Calculated properties

Compound; Space group; Method; Result
Li3N; P6/mmm; r2SCAN; "minimum lithium–nitrogen bond distance d_min 1.93 angstrom; shortest Li–Li distance 2.08 angstrom"
zinc indium aluminum selenide ZnInAlSe4; I-4; r2SCAN+rVV10; "minimum aluminum–selenium bond distance d_min 2.40 angstrom; minimum zinc–selenium bond distance d_min 2.46 angstrom; minimum indium–selenium bond distance d_min 2.59 angstrom"
scandium fluoride ScF3; P6/mmm; r2SCAN; minimum scandium–fluorine bond distance d_min 2.02 angstrom
ZnS2; Pa-3; r2SCAN; "shortest S–S distance 2.07 angstrom; minimum zinc–sulfur bond distance d_min 2.52 angstrom"
Sr3AlAs3; Cmce; r2SCAN+rVV10; "minimum aluminum–arsenic bond distance d_min 2.47 angstrom; minimum strontium–arsenic bond distance d_min 3.11 angstrom"
SnHgAg2Se2S2; C2; r2SCAN+rVV10; "minimum tin–sulfur bond distance d_min 2.42 angstrom; minimum silver–sulfur bond distance d_min 2.48 angstrom; minimum tin–selenium bond distance d_min 2.56 angstrom; minimum mercury–sulfur bond distance d_min 2.63 angstrom"
1212-type Cu2PrBa2TlO7; -; r2SCAN; "minimum copper–oxygen bond distance d_min 1.95 angstrom; minimum thallium–oxygen bond distance d_min 2.07 angstrom; minimum praseodymium–oxygen bond distance d_min 2.49 angstrom; minimum barium–oxygen bond distance d_min 2.58 angstrom"
potassium copper bromide K2CuBr3; Pnma; r2SCAN+rVV10; "minimum copper–bromine bond distance d_min 2.44 angstrom; minimum potassium–bromine bond distance d_min 3.24 angstrom"
InSb3S6; P21/m; r2SCAN+rVV10; "minimum indium–sulfur bond distance d_min 2.45 angstrom; minimum antimony–sulfur bond distance d_min 2.47 angstrom"
Ba3V2S7; P63; r2SCAN+rVV10; "minimum vanadium–sulfur bond distance d_min 2.13 angstrom; minimum barium–sulfur bond distance d_min 3.08 angstrom"
barium indium telluride BaIn2Te4; Cccm; r2SCAN+rVV10; "minimum indium–tellurium bond distance d_min 2.79 angstrom; minimum barium–tellurium bond distance d_min 3.59 angstrom"
LiPr2C2N4F3; C2/c; r2SCAN; "minimum carbon–nitrogen bond distance d_min 1.22 angstrom; minimum lithium–fluorine bond distance d_min 1.97 angstrom; minimum praseodymium–fluorine bond distance d_min 2.37 angstrom"